First-principles data

CCSD(T)//PBE0-D3(BJ) run on gas-phase reaction GeMe3(Me-amd) → GeMe3 + Me-amd, Me-amd: N,N'-dimethylacetamidinato (remark: not checked against measurements; the program warned about an electronic state) finished: BDE at 298 K = 353.8 kJ/mol
HSE06//r2SCAN+rVV10 run on monolayer MoS2, after replacing 2.9 S per nm² by O, removal of one surface atom as MoO3(g), 1.40 nm² cell (remark: not checked against measurements; an upper bound) finished: removal energy at the easiest site found, with any ligands taken from the surface = 11.85 eV
rev-vdW-DF2 run on CCCHCO adsorbed on W(110) (remark: this method missed its lab check) finished: formation energy w.r.t. CH₄(g) + H₂O(g) + H₂(g) = 3.06 eV
r2SCAN+rVV10//rev-vdW-DF2 run on the reaction SiBrI2* → SiBrI* + I* on Si-terminated hexagonal MoSi2(10-11) (remark: the same calculation in rev-vdW-DF2 missed its lab check; the surface itself rearranges) finished: energy barrier for the surface reaction from the adsorbed initial state = 0.12 eV
CCSD(T)//ωB97X-D3(BJ) run on gas-phase dissociative electron attachment e⁻ + NbMe4 → NbMe3⁻ + CH3 (remark: not checked against measurements) finished: 0 K thermochemical threshold energy = 2.12 eV
hybrid DFT (HSE06) run on wurtzite BeO, Li interstitial (remark: a lower state may be missing; the host's gap may be too narrow; this method missed its lab check) finished: (0/+) donor level above the valence band = 8.53 eV, (0/+) donor level below the conduction band = 1.04 eV
DFT (PBEsol) run on single Cu adatom on the Mo_0.75Al_0.25 top layer of Mo(110) (remark: not checked against measurements; the added element's arrangement is assumed) finished: surface migration energy by the hopping mechanism, easiest direction = 0.435 eV
transition-state theory on HSE06-D3(BJ)//r2SCAN+rVV10 run on a-TiO₂ slab with 4.1 surface OH per nm², bis(ethylcyclopentadienyl)ruthenium adsorbed on a full inhibitor layer of bis(dimethylamino)dimethylsilane (bound by SiMe2(NMe2)2 + H* → SiC4H12N* + C2H7N; 2.0 per nm²), less one molecule per cell,, 1.46 nm² periodic slab, gas held at 10 Pa (remark: not checked against measurements; one patch of a glass that a learned potential made; with estimated vibrations) finished: log10 θ_mol,eq (fractional, non-reactive) at 250 °C = -4.0
HSE06 ΔSCF on r2SCAN+rVV10 geometries run on clean monoclinic HfO₂(1̄11) surface, Cl atom (in Cl2Hf; bonded to Hf, and to Hf of the surface) of the adsorbed product of the step HfCl3* → HfCl2* + Cl* (earlier: HfCl4 dissociates at its bond to Cl), adsorbed at an areal density of 0.76/nm² (remark: not checked against measurements; the product may have lower forms) finished: Cl 2p3/2 binding energy shift relative to Cl bonded to Hf in gas-phase HfCl₄ = -2.38 eV
transition-state theory on rev-vdW-DF2//r2SCAN+rVV10 run on H-terminated Ge(111), reaction SiHCl3(g) + H* → SiHCl2* + HCl(g) (exchange with a surface group; the two bonds swap partners) at a surface Ge atom, 1.25 nm² simulation cell (remark: not checked against measurements) finished: base-10 logarithm of the per-site rate (s⁻¹, per free site) of barrier crossing from the gas at 1 Torr and 300 °C = -12.6, base-10 logarithm of the per-site rate (s⁻¹, per free site) of barrier crossing from the gas at 1 Torr and 400 °C = -10.4, base-10 logarithm of the per-site rate (s⁻¹, per free site) of barrier crossing from the gas at 1 Torr and 500 °C = -8.7, lg(k/s⁻¹), adsorbed state → TS, at 300 °C = -3.2, lg(k/s⁻¹), adsorbed state → TS, at 400 °C = -0.8, lg(k/s⁻¹), adsorbed state → TS, at 500 °C = 0.9
CCSD(T)//ωB97X-D3(BJ) run on gas-phase reaction e + ICN → CN + I⁺ + 2e, parent molecule: cyanogen iodide finished: 0 K thermochemical threshold energy = 13.51 eV
PBE0-D3(BJ)//ωB97X-D3(BJ) run on electron-attachment-induced OH loss from gas-phase TiCl(OH)₂ giving TiCl(OH)⁻ (remark: not checked against measurements) finished: 0 K thermochemical threshold energy = 4.24 eV
rev-vdW-DF2 run on surface-bound Al(C₂H₅)Cl on aluminum-terminated Al₃Ti(110) finished: Al–Cl bond distance in the adsorbate = 2.41 Å
RPBE run on O* on clean Ru(101̄0), areal density of adsorbates: 1.09 nm⁻² finished: d_min(O_ads-Ru_surf) = 2.03 Å
PBE0-D4//rev-vdW-DF2 run on crystalline Ga(C₅H₁₁N)Cl₃ (C₅H₁₁N SMILES: C₁CCNCC₁), crystalline molecular solid, P1̄ symmetry, primitive-cell Z = 2 (remark: the same calculation in rev-vdW-DF2 missed its lab check on differences between like compounds) finished: static energy of sublimation ΔE_sub, phonons and molecular vibrations excluded = 113.6 kJ/mol, subl. enthalpy (298 K) = 109.2 kJ/mol, D4 London dispersion contribution to the sublimation energy (no vibrations) = 85.3 kJ/mol
r2SCAN+rVV10 run on freestanding ZrO₂ membrane with (010) faces and 6 cation layers, derived from the antipolar orthorhombic Pbca polymorph, 5 adsorbed H₂O per face per 51 Å² surface unit cell, indices based on a 10.1 × 5.3 × 5.1 Å unit cell (remark: not checked against measurements; some molecules are loosely bound and turn easily; sensitive to the arrangement of H) finished: abs. face-to-face vacuum-level offset = 0.01 eV, ΔIP vs. bare film (bulk VBM reference, mean of both surfaces) = -2.30 eV